Calculated properties

InGaAl3P5 (R3m), (11-20) surface, 5.9 Å film | LAK | E_vac − E_VBM 5.82 eV
Al3B3As4Sb2 (P3m1), aluminum-site zinc (site 3 of 3), 16.7% Zn | GGA-PBEsol (remark: doubtful) | total spin magnetic moment of the cell 0.100 μ_B | max. atomic spin moment ms 0.029 μ_B
Y7CoI12 (R-3) | GGA-PBEsol | K0 17 GPa
Zr2Co2Sn (Cmmm) | HSE | theoretical E_gap 0.00 eV
LaYGa2Al2 (P-3m1) | GGA-PBEsol | N(E) within ~0.2 eV of EF 0.677 states/eV per atom | VRH shear modulus G 50.02 GPa | VRH Young's modulus 121.3 GPa | stiffness matrix element C11 168.6 GPa | stiffness matrix element C12 40.82 GPa | stiffness matrix element C13 49.15 GPa
TiRuFeGe (F-43m) | r²SCAN | a-axis lattice constant 5.907 Å
TiNbNi (Ima2) | optB86b-vdW (remark: doubtful: it includes the strain energy of another functional's geometry) | ΔHf -0.25 eV per atom
MgHfPtPd (F-43m), (110) surface plane, 6.8 Å film | r2SCAN+SOC | vacuum work function 4.16 eV
PtCu6 (P-1) | r²SCAN | volume per atom 12.1 Å3/atom
Sc3As2Te (P6_3/mmc), tellurium-site chlorine, 1 in 8 | N12 | N(E) within ~0.4 eV of EF 0.331 states/eV per atom
melilite-type Be2Pr2GeO7, (100) surface plane, 3.8 Å film | HSE (remark: not the ground state) | theoretical E_gap 4.13 eV
La2Y3ScTe6 (P-1), neutral La-on-Y antisite (site 1 of 2), 36-atom cell | r²SCAN | N(E) within ~0.4 eV of EF 0.678 states/eV per atom